BEEF-vdW run on Co2NiAl3 (space group C2/m) finished: atomic volume = 12.2 Å³ per atom
DFT (r2SCAN) run on Sr3Ca5As4 (space group C2) finished: nearest-neighbor distance averaged over Sr atoms = 3.127 Å, nearest-neighbor distance averaged over Ca atoms = 3.026 Å
PET-OMAD-S (machine-learned potential) run on MnP-type NiGe, -1% strain applied along the [001] axis finished: E_strain = 0.440 meV/atom, uniaxial stress (tension positive) = -1.071 GPa
DFT (LDA) run on Ta2Pd (space group Fmmm) finished: electronic density of states near the Fermi level (within about 0.2 eV) = 0.711 states/eV per atom, Fermi-surface average of vF = 4.899 10⁵ m/s